At the HSE06 level, BiAm3O3 in #12 shows a theoretical electronic band gap of 0.0 eV.

At the r²SCAN level, RuPdZnSn in Pmmm shows a theoretical electronic band gap of 0.0 eV.